An O atom (bonded to 2 Ga at 1.89 to 1.97 Å and 1 Zn at 2.03 Å; 2.3 Å from the defect's centre; 2.3 Å into the amorphous InGaZnO4 from the interface) at N on O's site with added H (charge 0; 0.7 Å into the amorphous InGaZnO4 from the interface) in a stack of amorphous InGaZnO₄ with an amorphous Al₂O₃ overlayer was studied in DFT-HSE06 (remark: one small model of the interface; includes a wider rearrangement of the stack), where its ground-state intrinsic atomic orbital (IAO) charge on the oxygen atom equals -0.95 e.
substitutional S at the Si site 2.1 Å below the Sc-terminated ScSi(010) surface (axes labelled so that c < a < b) was studied in BEEF-vdW on rescaled rev-vdW-DF2 geometries (remark: the same calculation in rev-vdW-DF2 missed its lab check on pure metals; run without spin, though it may be magnetic), where its formation energy of substitutional S on the Si site relative to H₂S(g) − H₂(g) and Si(s) equals -0.68 eV.